{"compound": "Ni2 P2 Th1", "space_group": "P4/nmm", "method": "r2SCAN", "D_calc [g/cm3]": 9.04, "energy above the convex hull of competing phases [meV atom⁻¹]": 44, "cohesion energy [eV/atom]": 5.48, "N(E_F) [per eV per atom]": 0.43}